{"compound": "Ta5Hf4Si6N18 (001)", "space_group": "C2/m", "method": "r2SCAN", "surface energy σ [J/m2]": 0.07}
{"compound": "Ta-Pt compound TaPt2", "space_group": "P-3m1", "system": "(0001) facet", "method": "r2SCAN", "surface energy σ [J/m2]": 1.18}
{"compound": "Y-Os-Ir compound Y2OsIr3", "space_group": "R-3m", "system": "(21-31) facet", "method": "r2SCAN", "surface energy σ [J/m2]": 2.16}
{"compound": "platinum gallium arsenide Pt8GaAs", "space_group": "P4/m", "system": "(312) facet", "method": "r²SCAN+rVV10", "surface energy σ [J/m2]": 1.38}
{"compound": "TcSn3HfHg3Ag8Te8Se8 (021)", "space_group": "C2", "method": "r²SCAN+rVV10", "remark": "perhaps lowered by a distortion", "surface energy σ [J/m2]": 0.42}
{"compound": "platinum scandium oxide Pt2Sc2O7", "space_group": "Fd-3m", "system": "(331) facet", "method": "r2SCAN", "remark": "may be polar", "surface energy σ [J/m2]": 1.95}
{"compound": "scandium gallium oxide ScGaO3", "space_group": "P6_3/mmc", "system": "(0001) facet", "method": "r2SCAN", "surface energy σ [J/m2]": 1.45}
{"compound": "lanthanum fluoroselenide (LaSeF)", "space_group": "P6_3/mmc", "system": "(10-11) facet", "method": "r2SCAN", "surface energy σ [J/m2]": 0.69}
{"compound": "scandium indium aluminum oxide ScInAl2O6", "space_group": "Pmc2_1", "system": "(100) facet", "method": "r2SCAN", "surface energy σ [J/m2]": 1.65}
{"compound": "AlSiCN (130)", "space_group": "Pmn2_1", "method": "r2SCAN", "surface energy σ [J/m2]": 2.55}
{"compound": "zinc gallium titanium nitride ZnGa5TiN7", "space_group": "Cm", "system": "(512) facet", "method": "r2SCAN", "surface energy σ [J/m2]": 1.92}
{"compound": "Hf3WC4", "space_group": "Cmmm", "system": "(021) surface", "method": "r2SCAN", "surface energy σ [J/m2]": 1.63}
{"compound": "cesium copper aluminum telluride CsCuAl2Te4", "space_group": "Ima2", "system": "(312) facet", "method": "r²SCAN+rVV10", "surface energy σ [J/m2]": 0.30}
{"compound": "AgInZrF8", "space_group": "Cc", "system": "(010) surface", "method": "r2SCAN", "surface energy σ [J/m2]": 0.54}
{"compound": "Ca2AlTaO6", "space_group": "R-3", "system": "(01-15) surface", "method": "r2SCAN", "surface energy σ [J/m2]": 1.49}
{"compound": "BeCu2SiTe4 (112)", "space_group": "I-42m", "method": "r2SCAN", "remark": "may be polar", "surface energy σ [J/m2]": 0.45}
{"compound": "magnesium hafnium tin selenide Mg2HfSn2Se8", "space_group": "P4_3", "system": "(201) facet", "method": "r²SCAN+rVV10", "remark": "perhaps lowered by a distortion", "surface energy σ [J/m2]": 0.51}
{"compound": "titanium aluminum germanide Ti2Al5Ge", "space_group": "Cmmm", "system": "(110) facet", "method": "PBEsol", "surface energy σ [J/m2]": 1.52}
{"compound": "platinum boride Pt3B", "space_group": "P6_322", "system": "(20-21) facet", "method": "r2SCAN", "surface energy σ [J/m2]": 1.60}
{"compound": "AgCs2AsTe4 (013)", "space_group": "Fddd", "method": "r²SCAN+rVV10", "surface energy σ [J/m2]": 0.23}
{"compound": "cesium scandium zirconium telluride CsSc2ZrTe2", "space_group": "P4/mmm", "system": "(001) facet", "method": "PBEsol", "surface energy σ [J/m2]": 0.22}
{"compound": "aluminum fluoride Al3F11", "space_group": "C2/c", "system": "(010) facet", "method": "r2SCAN", "surface energy σ [J/m2]": 0.56}
{"compound": "La2Pd2O7", "space_group": "Fd-3m", "system": "(110) surface", "method": "r2SCAN", "remark": "may be polar", "surface energy σ [J/m2]": 1.30}
{"compound": "yttrium gallium sulfide YGaS3", "space_group": "Ama2", "system": "(010) facet", "method": "r²SCAN+rVV10", "surface energy σ [J/m2]": 0.09}
{"compound": "ordered Mg0.5Cd1.5Sb4SiBr8 (11-20)", "space_group": "P3m1", "method": "r²SCAN+rVV10", "surface energy σ [J/m2]": 0.41}
{"compound": "hafnium tungsten oxide HfW2O6", "space_group": "Pnma", "system": "(111) facet", "method": "r2SCAN", "surface energy σ [J/m2]": 1.55}
{"compound": "lanthanum nickel silicide LaNi2Si2", "space_group": "I4/mmm", "system": "(001) facet, no spin", "method": "r2SCAN", "surface energy σ [J/m2]": 1.47}
{"compound": "Ti-Fe-Zn compound Ti2Fe3Zn", "space_group": "P-3m1", "system": "(01-11) facet", "method": "r2SCAN", "surface energy σ [J/m2]": 2.06}
{"compound": "PbP2N4 (120)", "space_group": "Pna2_1", "method": "r²SCAN+rVV10", "remark": "perhaps lowered by a distortion", "surface energy σ [J/m2]": 1.40}
{"compound": "ZnWO4", "space_group": "P-43m", "system": "(100) surface", "method": "r2SCAN", "remark": "may be polar", "surface energy σ [J/m2]": 2.56}
{"compound": "MnNi2", "space_group": "Immm", "system": "(013) surface", "method": "r2SCAN", "surface energy σ [J/m2]": 2.08}
{"compound": "TiGeF6 (011)", "space_group": "P-1", "method": "r2SCAN", "surface energy σ [J/m2]": 0.10}